Within DD-PBE0, NaAlPb2O6 [R3] is found to have a calculated widest gap near the Fermi level of 1.762 eV and a calculated gap between filled and empty levels of 1.762 eV.
The (110) surface plane of HfTa3Si2 [Fmm2] (film 6.6 angstroms in thickness) was studied in r2SCAN, where its surface energy equals 2.6 J/m².
A neutral B interstitial in Y3In4 [R-3] (28-atom cell) was studied in MS-B86bl, where its density of states within about 0.4 eV of the Fermi level equals 0.604 states/eV per atom.
Within PBEsol, a neutral missing molybdenum atom (V_Mo) in MoPd4 [R-3m] (35-atom supercell, Pd-rich conditions) is found to have a formation energy of 1.2 eV.